Calculated properties

With r2SCAN, we obtain for the (101) surface of Sc2Te [Pnma] (ending in Sc over Sc) a work function Φ of 2.97 eV.
Calculations on a Ga_Si-F_C pair in 4H-silicon carbide with HSE06 yield a metastable E(+2/+1) - E_VBM of 1.64 eV, a metastable E_CBM - E(+2/+1) of 1.50 eV, a metastable E(+1/0) - E_VBM of 1.55 eV and a metastable donor ionization energy (+1/0) of 1.59 eV.
Calculations on a (011)-oriented surface of Ca5In6Mg [Immm, #71] (In-terminated, with Ca and In beneath) with r2SCAN yield a work function Φ of 3.41 eV.
Calculations on Ni on Zn's site in Cu2ZnSiTeS3 [Cm] (in the growth that favours it most) with r2SCAN with HSE06 band edges (remark: further charges may be stable) yield a formation energy with the Fermi level at midgap of 0.77 eV.
Calculations on a (30-1)-oriented surface of B2Cu2S3Se [C2, #5] (S-terminated, with Cu beneath) with r2SCAN yield a filled surface-state level above Ev of 0.20 eV, an energy separation of unfilled surface states below the conduction-band bottom of 0.64 eV and a mean in-plane tensile surface stress of 0.3 N/m.
Calculations on Al_Ga in Al2As3Ga [Cc, #9] (at the allowed chemical potentials that minimize its formation energy) with r2SCAN with HSE06 band edges yield a formation energy with the Fermi level at midgap of 0.00 eV.
Calculations on Br_Se in BaSe3 (barium triselenide) [P-42_1m, #113] (on the 4e position, fractional coordinates 0.19, 0.69, 0.48) with HSE06 yield an E(+1/0) - E_VBM of 0.85 eV, a donor ionization energy (+1/0) of 1.07 eV, an acceptor ionization energy (0/-1) of 1.19 eV and an E_CBM - E(0/-1) of 0.72 eV.
Calculations on C on Al's site next to Zn on Al's site in α-Al2O3 [R-3c] with HSE06 (remark: C_Al–Zn_Al(-3) has rearranged away from the named sites; the host may rearrange around C_Al–Zn_Al(-3)) yield a metastable E(-3/-4) - E_VBM of 6.70 eV and a metastable E_CBM - E(-3/-4) of 1.40 eV.
With r2SCAN, we obtain for Ba3BiRu2O9 [C2/c] a net magnetic moment μ of 0.00 Bohr magnetons per atom.
With r2SCAN, we obtain for the (110) surface of rock-salt CaS [Fm-3m] (ending in half a plane of CaS over CaS) a specific surface energy of 0.81 J m-2.
Calculations on a (130)-oriented surface of AsPSr2Zn [Cmc2_1, #36] (Sr-terminated, with Zn beneath, from the bulk band edges) with r2SCAN+rVV10 yield an EA of 2.04 eV.
With r2SCAN, we obtain for neutral V_In in In4Rh2Y5 [Pbam, #55] (Wyck. 4h, x/a = 0.21, y/b = 0.57, z/c = 0.5, In-rich chemical potentials) a defect formation enthalpy ΔHf of 2.13 eV.
With r2SCAN with HSE06 band edges, we obtain for Ba on Cs's site in CsMgH3 [R-3m] (site 6c at 0 0 0.21, in equilibrium with the phases into which the crystal would decompose) (remark: further charges may be stable) a formation energy with the Fermi level at midgap of -0.42 eV.
Calculations on O vacancy in C9H6CrO3 [P21/m] (site 4f at 0.43 0.06 0.28, in equilibrium with the phases into which the crystal would decompose) with r2SCAN+rVV10 with HSE06 band edges yield an E_form at the VBM (q = +1) of 3.38 eV, an E_form at the VBM (q = 0) of 3.12 eV and an E_form at the VBM (q = -1) of 6.84 eV.
With HSE06, we obtain for O_P in AsBi2Ca6P [P2_1/c, #14] an E(+1/0) - E_VBM of 1.37 eV and a donor ionization energy (+1/0) of 0.00 eV.
Calculations on a (20-1)-oriented surface of Ba2O6SrTe [C2/m, #12] (terminated by a half layer of Sr, with BaO2 beneath) with r2SCAN yield a surface relaxation Δz of the outer Sr atoms (relative to the slab center, outward positive) of -0.15 angstrom.